Simulation summary

- trigonal lithium rhenium bromide (Li2ReBr6) [P-31m]: LDA (remark: not the ground state; doubtful: it includes the strain energy of another functional's geometry) ΔE_f -1.1 eV atom⁻¹
- monoclinic intermetallic Mn2PdNi6 [C2/m]: AM05 (remark: doubtful: it includes the strain energy of another functional's geometry) ΔE_f 0.0 eV atom⁻¹
- monoclinic AlGaPSb [P2/m]: MS0 ΔE_f -0.1 eV atom⁻¹
- tetragonal intermetallic Sc4ZnCdGa2 [P4/mmm]: SevenNet-0 (machine-learned potential) ΔE_f -0.5 eV atom⁻¹
- orthorhombic intermetallic Mn5CoSn6 [Immm]: SevenNet-0 (machine-learned potential) ΔE_f 0.0 eV atom⁻¹
- V7Mn [I4/mmm]: HSE06 ΔE_f 0.1 eV atom⁻¹
- Ta3FePt [Cmme]: MACE-MPA-0 (machine-learned potential) ΔE_f -0.3 eV atom⁻¹
- orthorhombic strontium zirconium tin oxide (Sr2ZrSnO6) [Pmm2]: SevenNet-l3i5 (machine-learned potential) ΔE_f -2.7 eV atom⁻¹
- monoclinic strontium copper fluoride (SrCu2F6) [C2/m]: r2SCAN ΔE_f -2.5 eV atom⁻¹
- trigonal B2F2O3Pb [P31m]: HSE06 (remark: doubtful: it includes the strain energy of another functional's geometry) ΔE_f -2.5 eV atom⁻¹
- tetragonal cobalt nickel arsenide (CoNiAs) [P4/nmm]: r2SCAN ΔE_f -0.2 eV atom⁻¹
- trigonal O6Te2Zr [P-3m1]: r2SCAN+D3(BJ) ΔE_f -2.0 eV atom⁻¹
- rhombohedral silver aluminum silicide (Ag9Al5Si) [R3]: PBEsol ΔE_f 0.0 eV atom⁻¹
- monoclinic Ag2InSbTe4 [C2]: HSE06 ΔE_f -0.2 eV atom⁻¹
- orthorhombic CdHg3Se2Te2 [Cmm2]: HSE06 (remark: doubtful: it includes the strain energy of another functional's geometry) ΔE_f -0.4 eV atom⁻¹
- BaAuSn [Pnma]: HSE06 (remark: doubtful: it includes the strain energy of another functional's geometry) ΔE_f -0.7 eV atom⁻¹
- Li3N [Pm-3m]: PET-OMAD-S (machine-learned potential) ΔE_f -0.4 eV atom⁻¹; vs lab value: Li3N (P6/mmm): formation enthalpy -164.6 kJ/mol, or -0.4265 eV/atom (298 K)
- monoclinic Cd2Mg6Se9Te3Zn4 [Pm]: PET-OMat-S (machine-learned potential) ΔE_f -0.8 eV atom⁻¹
- Ti2Al3Ir3 [R-3m]: LDA (remark: doubtful: it includes the strain energy of another functional's geometry) ΔE_f -0.7 eV atom⁻¹
- trigonal cadmium mercury zinc selenide (CdHgZnSe3) [P3m1]: PBEsol ΔE_f -0.4 eV atom⁻¹
- Zn4P2BrCl [I-4]: vdW-DF2 (remark: doubtful: it includes the strain energy of another functional's geometry) ΔE_f -0.7 eV atom⁻¹
- rhombohedral Al3As7In2Sb2 [R3m]: PET-OMat-S (machine-learned potential) ΔE_f -0.1 eV atom⁻¹
- tetragonal intermetallic YAu2Ga2 [P4/nmm]: SevenNet-0 (machine-learned potential) ΔE_f -0.6 eV atom⁻¹
- CuGaSb [I4mm]: HSE06+D3(BJ) (remark: doubtful: it includes the strain energy of another functional's geometry) ΔE_f 0.2 eV atom⁻¹